With rev-vdW-DF2, we obtain for H<sub>2</sub>_ad → 2 H_ad on Ir(211) with a preadsorbed F layer of 14.6 atoms nm⁻² (in-plane cell area 1.09 nm²) (remark: this method missed its lab check on clean surfaces' barriers; the layer has a lower arrangement that the search missed; the layer rearranges into a higher form than its reference, and a lower one may exist; getting through the layer probably has a higher barrier) a reaction barrier measured from the adsorbed reactant of 0.17 eV and an energy of the activated complex relative to the reactant in the gas phase of 0.11 eV. Calculations on the reaction Al(CH3CH(CH2)CH3)(Me-amd)* → Al(CH3CH(CH2)CH3)* + Me-amd* on Al-terminated Ni2Al3(10-11) (Me-amd: N,N'-dimethylacetamidinate) with rev-vdW-DF2 (remark: this method missed its lab check; DFT didn't follow the whole path) yield a reaction barrier measured from the adsorbed reactant of 0.83 eV. With rev-vdW-DF2, we obtain for the reaction AlH2(dmap)* → AlH(dmap)* + H* on Al/Cu-terminated η2-CuAl(001) (axes b < c < a) (dmap: 1-dimethylamino-2-propoxide) (remark: this method missed its lab check) a reaction barrier measured from the adsorbed reactant of 0.76 eV and an energy of the activated complex relative to the reactant in the gas phase of -1.91 eV. Calculations on Al(CH3)2(Cp)(ads) → Al(CH<sub>3</sub>)<sub>2</sub>(ads) + Cp(ads) on RhAl(110) with Al/Rh termination with optB88-vdW//rev-vdW-DF2 (remark: the same calculation in rev-vdW-DF2 missed its lab check; an adsorbate's ring lies on the surface, and has nearly left its metal; only an estimate, as no saddle converged) yield a reaction barrier measured from the adsorbed reactant of 0.18 eV. With RPBE//rev-vdW-DF2, we obtain for the surface reaction SiH<sub>2</sub>Cl<sub>2</sub>* → SiH<sub>2</sub>Cl* + Cl* on silicon-terminated CoSi<sub>2</sub>(111) precovered with 1.8 PF<sub>3</sub>/nm² (in-plane cell area 1.12 nm²) (remark: the reactant is unbound in this method, so this means little) a reaction barrier measured from the adsorbed reactant of 0.94 eV. With rev-vdW-DF2, we obtain for the reaction Ru(cymene)(tmm)* → Ru(cymene)* + tmm* on Ru(0001) precovered with 7.5 CO per nm² (1.59 nm² cell, cymene: p-cymene, tmm: trimethylenemethane) (remark: this method missed its lab check on clean surfaces' barriers; the path may rise further; only an estimate, as no saddle converged) a reaction barrier measured from the adsorbed reactant of 0.92 eV. With r2SCAN+rVV10//rev-vdW-DF2, we obtain for the reaction Ni(tmeda)Cl2* → Ni(tmeda)Cl* + Cl* on Al/Ni-terminated NiAl(110) precovered with 3.0 CH3CH(CH2)CH3 per nm² (1.64 nm² cell, tmeda: tetramethylethylenediamine) (remark: the same calculation in rev-vdW-DF2 missed its lab check on clean surfaces' barriers; the barrier may be far too high, as the path may not begin at the reactant's lowest pose; may be bound too weakly, as this method favours another spin) a reaction barrier measured from the adsorbed reactant of 0.04 eV and a TS energy shift, covered minus clean surface, gas-referenced of 0.36 eV. With r2SCAN+rVV10//rev-vdW-DF2, we obtain for the reaction CHCHCHCHCHCH* → CHCHCHCHCCH* + H* on W(110) (remark: the same calculation in rev-vdW-DF2 missed its lab check) a reaction barrier measured from the adsorbed reactant of 0.13 eV. Calculations on the N(CH<sub>3</sub>)<sub>2</sub> ligand dissociation Ti(N(CH<sub>3</sub>)<sub>2</sub>)4* → Ti(N(CH<sub>3</sub>)<sub>2</sub>)3* + N(CH<sub>3</sub>)<sub>2</sub>* on the Si-terminated (111) surface of C54 TiSi<sub>2</sub> at an I precoverage of 5.5 nm⁻² (in-plane cell area 1.82 nm²) with optB88-vdW//rev-vdW-DF2 (remark: the same calculation in rev-vdW-DF2 missed its lab check on clean surfaces' barriers; the barrier may be too high, as the path starts above the reactants' lowest state; the layer rearranges into a higher form than its reference, and a lower one may exist) yield a reaction barrier measured from the adsorbed reactant of 0.33 eV. Calculations on the reaction Al(CH3CH(CH2)CH3)(MeCp)* → Al(MeCp)* + CH3CH(CH2)CH3* on Al-terminated D023-ZrAl3(110) with r2SCAN+rVV10//rev-vdW-DF2 (remark: the same calculation in rev-vdW-DF2 missed its lab check; the saddle has no imaginary mode on a rigid slab) yield a reaction barrier measured from the adsorbed reactant of 0.13 eV. With r2SCAN+rVV10//rev-vdW-DF2, we obtain for the reaction Rh(acac)(cod)* → Rh(CH3C(O)CHC(CH2)O)(cod)* + H* on Rh(211) precovered with 11.2 B per nm² (1.78 nm² cell, acac: acetylacetonate, cod: 1,5-cyclooctadiene) (remark: the same calculation in rev-vdW-DF2 missed its lab check on clean surfaces' barriers; the surface itself rearranges; the slab's lower magnetic state isn't used) a reaction barrier measured from the adsorbed reactant of 0.53 eV and an energy of the activated complex relative to the reactant in the gas phase of -3.04 eV. With rev-vdW-DF2, we obtain for the elementary step AlH<sub>2</sub>(CH<sub>3</sub>)* → AlH(CH<sub>3</sub>)* + H* at the Al/Ru-terminated (110) surface of RuAl (remark: this method missed its lab check; a bond is so stretched that an adsorbate may be little more than its pieces) a reaction barrier measured from the adsorbed reactant of 0.03 eV. With rev-vdW-DF2, we obtain for the reaction NiCl* → Ni* + Cl* on Ni/Si-terminated NiSi(010) (axes b < a < c) (remark: this method missed its lab check; the saddle has no imaginary mode on a rigid slab; the saddle is mainly another motion than the bond's breaking) a reaction barrier measured from the adsorbed reactant of 0.11 eV. With optB88-vdW//rev-vdW-DF2, we obtain for the reaction Si(CH3)2(CHCH2)* → Si(CH3)2* + CH2CH* on Al/Cu-terminated θ-CuAl2(101) (remark: the same calculation in rev-vdW-DF2 missed its lab check) a reaction barrier measured from the adsorbed reactant of 0.53 eV. With RPBE//rev-vdW-DF2, we obtain for SiCl<sub>2</sub>SiCl<sub>3</sub>(ads) → SiCl<sub>3</sub>(ads) + SiCl<sub>2</sub>(ads) on mixed-terminated (Si/Ti) Ti<sub>5</sub>Si<sub>3</sub>(0001) (remark: the program warned about an electronic state) a reaction barrier measured from the adsorbed reactant of 0.54 eV. Calculations on the reaction H2O* → OH* + H* on Si-terminated PtSi(011) (axes b < a < c) precovered with 7.6 O per nm² (1.58 nm² cell) with r2SCAN+rVV10//rev-vdW-DF2 (remark: the same calculation in rev-vdW-DF2 missed its lab check on clean surfaces' barriers; the surface itself rearranges; the layer rearranges into a lower form than its reference; the layer has a lower arrangement that the search missed; counts from the reactant's rearranged layer; may include a further rebuilding of the surface) yield a reaction barrier measured from the adsorbed reactant of 0.66 eV.